BaY2Se4 (Pnma): theory against experiment

Density: expt.: 5.23 g/cm³ (CaFe2O4 type, pycnometric); 5.17 g/cm³ (CaFe2O4 type, X-ray) | calculated: r2SCAN+rVV10 5.21 g/cm³; r²SCAN 5.14 g/cm³